Simulation summary

Calculations on Rb2NaAs(10-10) (P6_3/mmc, #194) (9.3 Å thick film) with HSE06 yield an ionization potential (IP) of 2.36 eV.
Calculations on K2CdSnS4(100) (I-4, #82) (18.1 Å thick film) with r2SCAN yield an ionization potential (IP) of 6.09 eV.
Calculations on In2Al2PSb3(010) (Cm, #8) (6.6 Å thick film) with HSEsol yield an ionization potential (IP) of 5.36 eV.
Calculations on the (11-20) surface of Cd3HgTe4 (P3m1) (9.2 Å film) with LDA yield an ionization potential (IP) of 5.53 eV.